Calculated properties

α-cristobalite SiO₂ (101) slab, NH₂ coverage 4.9 nm⁻², etch step (*O)3SiF + HCl(g) → (*O)2SiClF + *OH (HCl breaking the Si-O back bond), in-plane cell area of 1.63 nm²
functional: transition-state theory on HSE06-D3(BJ)//r2SCAN+rVV10 with a CCSD(T) cluster correction
remark: r2SCAN+rVV10 missed its lab check on barriers; the surface is metastable, as it has a lower form
log10 of the rate of crossing the barrier in s⁻¹ (from the gas at 1 Torr, per free site, 25 °C): -21.1
log10 of the rate of crossing the barrier in s⁻¹ (from the gas at 1 Torr, per free site, 250 °C): -11.1
log10 of the rate of crossing the barrier in s⁻¹ (from the gas at 1 Torr, per free site, 600 °C): -5.7

otherwise H-covered Ge(110), reaction PCl3(g) → PCl2* + Cl* (dissociative adsorption) at two bonded surface atoms (bare Ge and bare Ge), 1.36 nm² cell
functional: transition-state theory on HSE06-D3(BJ)//r2SCAN+rVV10 with a ωB97M-V cluster correction
remark: r2SCAN+rVV10 missed its lab check on barriers; a lower path may exist
log10 of the rate of crossing the barrier in s⁻¹ (from the gas at 1 Torr, per free site, 300 °C): 0.0
log10 of the rate of crossing the barrier in s⁻¹ (from the gas at 1 Torr, per free site, 400 °C): 0.2
log10 of the rate of crossing the barrier in s⁻¹ (from the gas at 1 Torr, per free site, 500 °C): 0.4
log10 of the rate constant of crossing the barrier in s⁻¹ (from the adsorbed state, 300 °C): 7.2
log10 of the rate constant of crossing the barrier in s⁻¹ (from the adsorbed state, 400 °C): 8.1
log10 of the rate constant of crossing the barrier in s⁻¹ (from the adsorbed state, 500 °C): 8.7